Computed values

[PET-OMat-S (machine-learned potential)] MoIr2Co [Ama2]: formation energy = -0.25 eV/atom